DFT results

At the r2SCAN level, Sr₂RhSe₃F [No. 62] shows a magnetization M of 0.00 μB per atom.
At the r2SCAN level, BaFeSn [P-1] (remark: the magnetic order is undecided) shows a magnetization M of 0.89 μB per atom.
At the r2SCAN level, MoNi4P [Pnma] shows a magnetization M of 0.00 μB per atom.
According to r2SCAN, LaHfO [No. 143] has a magnetization M of 0.00 μB per atom.
According to r2SCAN, SrCu₃SbO₅ [No. 47] has a magnetization M of 0.00 μB per atom.
At the r2SCAN level, Mn₄Fe [No. 87] shows a magnetization M of 0.00 μB per atom.
At the r2SCAN level, WCuSi [Ibam] shows a magnetization M of 0.00 μB per atom.
At the r2SCAN level, MgBe₂O₃ [No. 169] shows a magnetization M of 0.00 μB per atom.
At the r2SCAN+rVV10 level, ZrNb2O5 [P-1] shows a magnetization M of 0.00 μB per atom.
According to r2SCAN, LaPtAu [No. 189] has a magnetization M of 0.00 μB per atom.
At the r2SCAN+rVV10 level, Sn₂Nb₂O₅ [No. 28] shows a magnetization M of 0.00 μB per atom.
At the r2SCAN+rVV10 level, CuMnOSe [No. 11] (remark: the magnetic order is undecided) shows a magnetization M of 0.53 μB per atom.
According to r2SCAN, BPO4 [C2221] has a magnetization M of 0.00 μB per atom.
At the r2SCAN level, FeCoNi₄ [No. 47] shows a magnetization M of 1.24 μB per atom.
According to r2SCAN, Fe₁₃V₈O₃₂ [No. 12] has a magnetization M of 0.07 μB per atom.
At the r2SCAN level, Nb₃Mn [No. 223] shows a magnetization M of 0.48 μB per atom.
According to r2SCAN, CuTi₂SbO₆ [No. 157] has a magnetization M of 0.00 μB per atom.
According to r2SCAN, Ti₄Mn₄Al [No. 148] (remark: the magnetic order is undecided) has a magnetization M of 0.64 μB per atom.
At the r2SCAN level, MnHfN₂ [No. 141] shows a magnetization M of 1.12 μB per atom.
According to r2SCAN, ScAgPb [No. 194] (remark: the magnetic order is undecided) has a magnetization M of 0.00 μB per atom.
According to r2SCAN, Ga₂O₃ (gallium oxide) [No. 15] has a magnetization M of 0.00 μB per atom.
At the r2SCAN level, TiPtGa [P63/mmc] shows a magnetization M of 0.00 μB per atom.
According to r2SCANh, Cs10Bi8Cu4S19 [R3m] has a magnetization M of 0.00 μB per atom.
At the r2SCAN level, ZrMo₂O₅ [No. 2] shows a magnetization M of 0.00 μB per atom.